First-principles data

Formula; Symmetry; System; Theory; Remark; Result
NH₂/OH/NH-terminated amorphous Si₂N₂O (1.7, 3.4 and 3.4 groups/nm², respectively); -; reaction O-H* + Ge2H6 → O-GeH3* + GeH4, 1.18 nm² surface unit cell; r²SCAN+rVV10; "its edge-sharing tetrahedra may be unusually reactive; one patch of a glass that a learned potential made; the slab has a lower form"; length of the new Ge-O bond in the product 1.77 angstrom
missing O atom near the interface of amorphous HfO₂ with amorphous InGa₃Zn₂O₈; -; 5.5 Å into the amorphous HfO2 from interface 2, total charge 0, reaction: the O vacancy + H2 → 2 H on its cations; r²SCAN+rVV10; "one path at one site in one model; the start was held apart, and is no minimum; the H2 is bound to the site; may include a change elsewhere in the stack; not checked against measurements"; energy of the initial state with respect to the neutral site plus free H₂ 0.59 eV
perovskite modification of LaLuO₃; -; (001) layer biaxially strained by -1%, P21/m space group; r²SCAN+rVV10; not checked against measurements; "average La bond length 2.480 angstrom; shortest La–ligand distance 2.357 angstrom; effective coordination number (ECN) of lanthanum 5.9; largest lanthanum shift from the ideal position 0.30 angstrom; average Lu bond length 2.179 angstrom; shortest Lu–ligand distance 2.158 angstrom"
Ir(111)-(2×2)-O (θ = 1/4, fcc sites); -; "I atom (bonded to H, and to Ir of the surface; donating an H bond to O) of intact adsorbed HI, adsorbate coverage of 0.98 per nm²"; RPBE ΔSCF on r²SCAN+rVV10 geometries; "its lab check passed, but had no case like this; at best metastable, as a reacted form is lower"; iodine 3d5/2 electron binding energy below the Fermi level after calibration against a single experimental peak 620.65 eV
silver impurity at the CSL Σ3 (112)[11̄0] symmetric tilt boundary in face-centred cubic copper; -; 0.63 nm² per solute atom; r²SCAN; only its sign was checked against measurements; "Rice-Wang change in work of separation per solute atom, solute at its most stable site on either fracture surface (negative if embrittling) -0.49 eV; ΔW_sep per unit area with the solute on its preferred fracture surface, at the most stable site -0.13 J/m^2"
Mo₂N(001) slab (β phase, Mo/N termination) with Mo(C₆H₆)₂ adsorbed; -; -; r²SCAN+rVV10//rev-vdW-DF2; the same calculation in rev-vdW-DF2 missed its lab check; "adsorption energy E_ads (negative = bound) -1.92 eV; formation energy with Mo(s), CH₄(g) and H₂(g) as reference states 14.10 eV"
amorphous In-Ga-Zn-O (In:Ga:Zn = 3:1:2); -; "Ga atom (neighbours O at 1.87, 1.88, 1.91 and 2.08 Å; H at 1.77 Å; nearest metal In at 3.11 Å; 1.77 Å from the defect) at interstitial H (charge -1; as H on metal; nearest metals Ga at 1.8 Å, In at 1.8 Å, Zn at 2.9 Å, In at 3.0 Å and In at 3.3 Å)"; HSE06 on r²SCAN geometries; "such values missed their lab check; a learned potential made the glass; usually not the lowest form at this charge"; "C_Q(⁷¹Ga) 19.8 MHz; η (EFG) 0.28"
clean Si(100) (p(2×2), buckled dimers); -; one impact of a neutral 12 eV H atom, incident along the normal, aimed at a point 0.1 Å from the middle of the widest gap between the top atoms, on a line that passes 2.00 Å from Si 1.4 Å below the top and 0.10 Å from Si 2.7 Å below the top, slab at 0 K; r²SCAN molecular dynamics; "not checked against measurements; one trajectory, not a mean"; number of broken bonds remaining in the slab 0.00
cubic IrAl; Pm3̄m; unsupported (111) film with a thickness of 0.78 nm, made, thickness 9 atomic layers, two Al-terminated surfaces, T = 300 K, I ∥ [101̄]; PBEsol on rescaled r²SCAN geometries; not checked against measurements; "conductance per unit width in the ballistic limit (Fermi energy shifted by -0.2 eV) 6.82 G₀/nm; conductance per unit width in the ballistic limit (Fermi energy shifted by -0.1 eV) 6.57 G₀/nm; conductance per unit width in the ballistic limit (Fermi energy shifted by +0.1 eV) 5.88 G₀/nm; conductance per unit width in the ballistic limit (Fermi energy shifted by +0.2 eV) 6.03 G₀/nm"
amorphous SiO₂ with 4.1 OH sites per square nanometer on which Ru(PhEt)(Et-chd) has chemisorbed by Ru-O bond formation and H transfer from surface O-H to the Et-chd ligand; -; reaction Ru(PhEt)(Et-chd·H)* + H2 → Ru(Et-chd·H)(H2)* + PhEt, 1.45 nm² surface unit cell; r²SCAN+rVV10; "not checked against measurements; a lower path may exist; from a constrained structure, not a true saddle; one patch of a glass that a learned potential made; the precursor's own reaction is doubtful; the slab has a lower form"; "activation barrier relative to the adsorbed state 1.91 eV; E_TS − E(separated reactants) 1.84 eV"
gas-phase dissociation SnMe3 → SnMe2 + CH3; -; -; r²SCAN-D4//ωB97X-D3(BJ); not checked against measurements; bond dissociation energy at 0 K 1.61 eV
silicon substituted on the zirconium site at the 180° domain wall on (100) in ferroelectric Pca2_1 ZrO₂; -; with the tetragonal pattern reversed and the polar layers in register, charge 0, defect at (0, 0, 0) of the non-polar parent's cell, one defect per 51 Å² of wall, wall moving with oxygen crossing the cation plane; LDA on r²SCAN+rVV10 geometries; not checked against measurements; intrinsic domain-wall motion barrier (no defect) for the same wall area 0.103 eV